Simulation summary

r2SCAN+rVV10 run on one Sc atom on a substrate-free 1T-HfSe2 single layer with an isolated Se vacancy in the upper atomic plane of Se, at the transition state for passing through (remark: the spin state depends on the k-mesh) finished: Hirshfeld moment on Sc = 0.05 μ_B, spin moment of the whole cell (N↑ − N↓) = 1 μ_B